crystal & system & method & remark & fraction of the bulk out-of-plane polarization retained at the center of the film [%] \\
\hline
wurtzite-phase Al0.67Sc0.33N(0001) layer between two platinum (111) contacts held at the same potential & 8 cation planes thick, ordered alloy with zigzag chains of the rarer cation, fcc Pt strained to fit the film, abrupt single-domain model, with Sc in place of all the outermost cations at its top interface, polarized toward the top interface & r2SCAN+rVV10 & not checked against measurements & 105 \\